DFT results

| Crystal | Space group | Functional | Result |
|---|---|---|---|
| Sr3As2O | Pbam | r2SCAN+rVV10 | B/G ratio 1.52; longitudinal wave velocity 4.33 km s⁻¹; S-wave velocity V<sub>S</sub> 2.56 km s⁻¹; average acoustic velocity 2.84 km s⁻¹; Debye temperature 291 K; glass limit of κ<sub>lat</sub> 0.63 W/m·K |
| Er<sub>3</sub>Cu<sub>4</sub>Sn<sub>4</sub> | C2/m, monoclinic | r²SCAN | elastic constant C<sub>11</sub> 170 GPa; elastic constant C<sub>12</sub> 45.1 GPa; elastic constant C<sub>13</sub> 55.7 GPa; elastic constant C<sub>22</sub> 170 GPa; elastic constant C<sub>23</sub> 73.3 GPa; elastic constant C<sub>33</sub> 151 GPa |
| MgAuAs | F-43m, cubic | r²SCAN | calculated band gap E<sub>g</sub> 0.00 eV |
| Ca<sub>4</sub>AuBi | P2<sub>1</sub>/m, monoclinic | r²SCAN | 400–700 nm absorption cross section per volume of a sphere in water in the small-particle limit 24 μm²/μm³; 700–1350 nm absorption cross section per volume of a sphere in water in the small-particle limit 7.8 μm²/μm³ |